VAsSiO (space group #51) by PBEsol+SOC -> mean density of states in a window of roughly ±0.2 eV centred on E_F 0.500 states/eV per atom, maximum site-projected spin moment 1.277 μB, maximum absolute site-resolved orbital moment m_orb 0.024 μB
AsSeCl (space group #11) by LDA -> lowest optical-branch frequency at the BZ center (negative for an imaginary mode) 70.10 cm-1, lowest photon energy hν with α ≥ 10 μm⁻¹ 1.942 eV, reflectance R at λ = 589 nm 40.65 %, index of refraction at 589 nm 4.410, extinction coefficient at 589 nm 0.670, index of refraction at 193 nm 0.737